Calculated properties

dissociation of adsorbed SiH4 into adsorbed SiH3 and H on the Cl-covered, Si-terminated Mo3Si(110) surface (8.9 Cl nm⁻²), cell cross-section 1.35 nm^2; rev-vdW-DF2 (remark: the layer rearranges into a higher form than its reference, and a lower one may exist); Si-H distance in the transition state (breaking bond) 2.28 Å; magnitude of the transition state's imaginary frequency (rigid slab) 512 cm-1; net Bader charge on the adsorbate in the transition state -0.45 e; zero-point correction to the forward barrier -0.04 eV